Computed values

Task: estimate the HSE12 result for D024 TiPt3 in P63/mmc.
Answer: density of electronic states g(E) within roughly 0.4 eV on either side of the Fermi level 0.177 states/eV per atom